Within DFT-PBEsol, Sc substituting for Y in YZr4Ru5 in P4/mmm (1 in 4) is found to have a substitution energy E_sub of -0.5 eV.